Computed values

Within r2SCAN+D3(BJ), a sheet of 2H-SnS2 (P-3m1) (2 layers) is found to have an electron affinity χ of 5.18 eV. In the lab, SnS2 (P-3m1) shows an electron affinity of 4.16 eV (single crystal, 300 K, slight surface contamination, possible band bending, XPS and IPES).
Neutral yttrium on the lanthanum site in rhombohedral LaYAl2O6 (R32, no. 155) (vs. pure elements, 40 atoms/cell) was studied in r²SCAN, where its formation energy equals -0.05 eV.
Within GGA-PBEsol, an arsenic-on-silicon substitution in cubic Be4NiSi (F-43m, no. 216) (sublattice concentration 1/8) is found to have an a-axis length of 5.961 angstrom, an average distance from the dopant site to its 16 nearest neighbors of 2.563 angstrom and a relative variation of the volume per atom of 1.341 %.
A neutral Cu interstitial in HfZrTi2O8 (P2) (36-atom cell, from the pure elements) was studied in r²SCAN (remark: doubtful: it includes the strain energy of another functional's geometry), where its formation energy equals 2.36 eV.
Within r²SCAN, In4ScAlAs4N2 (P3m1) is found to have a density of states within about 0.4 eV of the Fermi energy of 0.077 states/eV per atom and a ΔE_mix vs. P3m1 In4ScAlN6 and P3m1 In4ScAlAs6 of 180.2 meV/atom.
Within WC, a (101)-oriented surface of t-HfO2 (film thickness 11.7 Å) (remark: doubtful: it includes the strain energy of another functional's geometry) is found to have a surface energy σ of 1.19 J m-2.
A neutral lanthanum vacancy defect (site 2 of 3) in orthorhombic La4Se3O4 (Amm2, no. 38) (vs. pure elements, 33 atoms/cell) was studied in optB86b-vdW (remark: doubtful: it includes the strain energy of another functional's geometry), where its formation energy equals 10.08 eV.
Within HSE06@PBE, trigonal ordered Si0.75Ge0.25O2 (P3m1, no. 156) is found to have a theoretical band-gap energy of 6.31 eV.
Within PET-OMat-S (machine-learned potential), a (010)-oriented surface of orthorhombic Ir5CoAl6 (Cmmm, no. 65) (film thickness 12.7 Å) is found to have a surface energy σ of 1.76 J m-2.
A sheet of TaS2 was studied in GGA-PBE (remark: doubtful), where its density of states within about 0.4 eV of the Fermi energy equals 0.614 states/eV per atom.
An atomically thin sheet of monoclinic WMoSe3Te (C2/m, no. 12) (2 layers thick) was studied in HSE, where its IP equals 4.96 eV.
The (100) surface of NiPdSi2 (Pmn21) (5.1 Å film) was studied in AM05, where its workfunction equals 4.39 eV.
Within TPSS, a gallium-on-germanium substitution (site 2 of 2) in tetragonal HfZrGe2O8 (I-4, no. 82) (25% Ga substitution) is found to have a net μ_spin per cell of 1 μ_B and a largest local magnetic moment (spin contribution) of 0.105 μ_B.
Within GGA-PBE, a neutral nitrogen vacancy defect (site 2 of 2) in beta-Si3N4 (P63/m, no. 176) (28-atom supercell) is found to have a net μ_spin per cell of 1 μ_B and a largest local magnetic moment (spin contribution) of 0.051 μ_B.
hexagonal MnB2 (P6/mmm, no. 191) was studied in LAK, where its density of states within about 0.4 eV of the Fermi energy equals 0.118 states/eV per atom and its largest local magnetic moment (spin contribution) equals 2.985 μ_B. Experiment gives it an ordered moment of 2.6 μB (for Mn, 77 K).
A (100)-oriented surface of monoclinic ordered Zr0.5Ti0.5O2 (C2/m, no. 12) (film thickness 18.2 Å) was studied in GGA-PBEsol, where its electron affinity χ equals 3.78 eV.
orthorhombic ordered Ge0.375Si0.625 (Amm2, no. 38) was studied in GGA-PBEsol, where its a-axis length equals 3.909 angstrom, its unit-cell parameter b equals 7.816 angstrom, its c equals 11.05 angstrom, its calculated density equals 3.525 g/cc, its average distance from each atom to its closest neighbor equals 2.380 angstrom and its mean Ge–neighbor distance (4 nearest neighbors) equals 2.401 angstrom.
Within GGA-PBE, rhombohedral Al5P3N2 (R3m, no. 160) is found to have a cell volume per atom of 16.5 Å^3/atom.
Within GGA-PBE, orthorhombic Zn5S3SeTe (Imm2, no. 44) is found to have an a-axis length of 4.006 angstrom, a unit-cell parameter b of 4.006 angstrom, a c of 28.13 angstrom, a calculated density of 4.631 g/cc, an average distance from each atom to its closest neighbor of 2.420 angstrom and a minimum distance between any two atoms of 2.386 angstrom.
Within GGA-PBE, a (100)-oriented surface of orthorhombic WIrO4 (Cmmm, no. 65) (film thickness 6.5 Å) is found to have a density of states within about 0.2 eV of the Fermi energy of 0.532 states/eV per atom.
Within GGA-PBEsol, ScGaO3 (R-3) is found to have a cell volume per atom of 11.4 Å^3/atom.
Within PET-MAD-S 1.6+D3(BJ) (machine-learned potential), neutral scandium on the yttrium site (site 1 of 2) in rhombohedral Y2LuScO6 (R3, no. 146) (vs. pure elements, 30 atoms/cell) is found to have a formation energy of 0.18 eV.
A (111)-oriented surface of cubic GdPd3 (Pm-3m, no. 221) (film thickness 7.1 Å) was studied in GGA-PBEsol, where its workfunction equals 4.12 eV.
Within vdW-DF-cx, the (11-20) surface of RuCoNi (P3m1) (6.4 Å film) is found to have a density of states within about 0.2 eV of the Fermi energy of 1.482 states/eV per atom, a spin polarization P close to the Fermi level of -15.78 % and a largest local magnetic moment (spin contribution) of 1.708 μ_B.